Computed values

monoclinic HfO₂, space group P21/c, with Y on 6.25% and Nb on 6.25% of cation sites (stress-free, Hf₂₈Y₂Nb₂O₆₄ SQS supercell, one configuration) was studied in hybrid DFT (HSE06) (remark: not checked against measurements), where its computed bandgap (counting any defect levels) equals 4.62 eV. An O atom (bonded to 2 Ga and 1 Zn; 2.77 Å from the defect) at an O vacancy holding one H (charge -1; as H on metal; the missing O was bonded to 1 Ga and 2 Zn; nearest metals Zn at 1.9 Å, Ga at 2.0 Å, Zn at 2.1 Å, Ga at 2.6 Å and Zn at 2.9 Å) in amorphous InGaZnO4 was studied in DFT (r2SCAN) (remark: such values missed their lab check; a learned potential made the glass; metals trap two of the electrons, and in HSE06 such forms are almost never as stable as charge +1; includes a lasting rearrangement of the glass), where its nuclear quadrupole coupling constant C_Q of ¹⁷O equals 5.25 MHz and its electric-field-gradient (EFG) asymmetry η equals 0.40. Within rev-vdW-DF2, the reaction CHNH* → CH* + NH* on Mo/Si-terminated tetragonal MoSi2(110) is found to have a C-N separation at the saddle point for the dissociating bond of 1.98 Å, a modulus of the imaginary harmonic frequency of the transition structure on a rigid slab of 558 cm⁻¹, a net atomic Bader charges summed over the adsorbate in the transition state of -2.08 e and a change in forward activation energy on including zero-point energy of -0.11 eV. Within DD-RSH-CAM, ruthenium in an interstitial position in 2H-WSe₂ (remark: a lower state may be missing; this method missed its lab check on levels) is found to have a zero-phonon line for electron capture in charge state +1 of 0.78 eV, a relaxation energy for electron capture in charge state +1 of 0.11 eV, an average phonon energy for electron capture in charge state +1 of 24 meV, a lower-bound Huang-Rhys factor for capture of an electron by the defect with charge +1 of 4.7, a classical barrier for nonradiative electron capture in the +1 charge state of 1.00 eV and a free-to-bound emission peak (radiative electron capture, initial q = +1) of 0.67 eV.